Simulation summary

single gas-phase pair of neutral Tc and Au atoms, lowest state found, impact parameter b = 0, vs. E<sub>cm</sub>
functional: scalar-relativistic LDA
remark: not checked against measurements
internuclear separation at closest approach for E = 1 eV: 1.894 Å
internuclear separation at closest approach for E = 3 eV: 1.818 Å
internuclear separation at closest approach for E = 10 eV: 1.661 Å
internuclear separation at closest approach for E = 30 eV: 1.452 Å
internuclear separation at closest approach for E = 100 eV: 1.197 Å
internuclear separation at closest approach for E = 300 eV: 0.967 Å